First-principles data

| Crystal | Space group | Functional | Result |
|---|---|---|---|
| ZnFeO(BO3) | Pmc2_1, no. 26 | r²SCAN+U | electron occupation of the 2p subshell per oxygen atom 5.1; occupied O 2p band centre relative to the VBM -3.49 eV |
| EuCrTeO6 | P-31c, no. 163 | r2SCAN meta-GGA | average volume per atom 12.8 Å³/atom |
| SrMg3Cu2 | P6/mmm | r2SCAN meta-GGA | electronic density of states at the Fermi level N(EF) 0.46 per eV per atom |
| Na2In2Se3S | C2 | r²SCAN+rVV10 | mh* (11° from a*) 0.44 mₑ; m* of holes at 11° from the c-axis 1.3 mₑ; hole effective mass along the b axis 1.3 mₑ |
| Hf2Pd4In3 | P-3m1 | r2SCAN meta-GGA | unscreened plasma energy of the conduction electrons 3.53 eV; minimum Drude plasma frequency over polarization directions 3.10 eV; ħω of the lowest plasmon 12.54 eV; solar-weighted absorptance of an optically thick sample 46 %; visible transmittance T_vis at a film thickness of 10 nm 31 %; spectral width of the hyperbolic regime 0.00 eV |
| CuGaAl | P4_2/mmc, no. 131 | r2SCAN meta-GGA | PDOS(EF) of copper 3d orbitals per eV per atom of Cu 0.066; PDOS(EF) of gallium 4s orbitals per eV per atom of Ga 0.058; PDOS(EF) of gallium 4p orbitals per eV per atom of Ga 0.32; PDOS(EF) of aluminum 3p orbitals per eV per atom of Al 0.27 |
| NbMoSe5 | P2_1/m, no. 11 | r²SCAN+rVV10 | size of the Mo NMR quadrupolar coupling CQ 2.75 MHz; highest Mo NQR frequency 0.800 MHz |
| NiPd2Au | R-3m, no. 166 | r2SCAN meta-GGA | optical dielectric constant (real part, 633 nm) -11; imaginary part of the dielectric function at 633 nm 21 |
| CaRh2Zn3 | P6/mmm | r2SCAN meta-GGA | electron occupation of the 4d subshell per rhodium atom 8.9; Rh 4d-band center vs. EF (occupied states) -1.96 eV; electron occupation of the 3d subshell per zinc atom 10; Zn 3d-band center vs. EF (occupied states) -7.15 eV |
| Ba2FeSbO6 | Fm-3m, no. 225 | r²SCAN+U | d ln μ/d ln V of the magnetic moment μ 0.00; incompressibility K 157 GPa |
| CsCuHgS2 | P2/c, no. 13 | r²SCAN+rVV10 | average Bader volume of Cs 36.2 Å^3; average Bader volume of Cu 17.2 Å^3; average Bader volume of Hg 22.4 Å^3; average Bader volume of S 28.3 Å^3 |
| La7Pt2Zn | P4/mbm | r2SCAN meta-GGA | average Bader volume of La 29.7 Å^3; average Bader volume of Pt 33.1 Å^3; average Bader volume of Zn 32.8 Å^3 |
| Bi2V3(PO4)6 | P1 | r²SCAN+U | minimum phosphorus–oxygen bond distance d_min 1.50 Å; minimum vanadium–oxygen bond distance d_min 1.82 Å; minimum bismuth–oxygen bond distance d_min 2.14 Å |
| AgMg2AlS4 | I-42m | GW (G₀W₀@r²SCAN) | calculated smallest direct band-gap energy Eg,dir 4.30 eV; Z_VBM 0.78; quasiparticle weight at the conduction band minimum 0.82; calculated band gap with SOC 4.05 eV; calculated minimum direct band gap with spin-orbit coupling 4.29 eV |
| HfTa2Ga4 | I4/mmm, no. 139 | r2SCAN meta-GGA | K0 155 GPa |
| Eu2UF8 | I4/mmm | r²SCAN+U | average volume per atom 17.0 Å³/atom |
| Cr3Al | Fm-3m, no. 225 | r2SCAN meta-GGA | electron occupation of the 3d subshell per chromium atom 5.1; occupied Cr 3d band centre relative to the VBM -2.33 eV; electron occupation of the 3p subshell per aluminum atom 2.5; occupied Al 3p band centre relative to the VBM -3.19 eV |
| Ba3InGa2O8 | C2/m, no. 12 | r2SCAN meta-GGA | valence-band effective DOS at 300 K 3.5e+20 cm^-3; splitting between the top valence band and the next same-spin band 0.00 eV; E_VBM − E_VBM(opposite spin) 0.02 eV |
| Sr2AgSbO6 | P2_1/c, no. 14 | r2SCAN meta-GGA | hole effective mass along the b axis 1.9 mₑ; mh* (2° from a*) 2.9 mₑ; m* of holes at 2° from the c-axis 6.5 mₑ |
| Sc2CoRh | P4/mmm | r2SCAN meta-GGA | maximum local spin magnetic moment μ_spin within a sphere 1.29 μB |
| BaNi2In | R-3m, no. 166 | r2SCAN meta-GGA | K0 60 GPa |
| BaSr2GeO | P4/mmm, no. 123 | r²SCAN+rVV10 | electric field gradient Vzz at Ba -10.8 ×10²¹ V/m²; (Vxx − Vyy)/Vzz at the Ba site 0.00; size of the Ba NMR quadrupolar coupling CQ 61.4 MHz; highest Ba NQR frequency 30.7 MHz; electric field gradient Vzz at Sr -9.08 ×10²¹ V/m²; (Vxx − Vyy)/Vzz at the Sr site 0.03 |
| CsCaPdF6 | Imma, no. 74 | r2SCAN meta-GGA | me* 4.40 mₑ |
| Ti4Fe3Ru | P4/mmm, no. 123 | r2SCAN meta-GGA | average volume per atom 13.2 Å³/atom |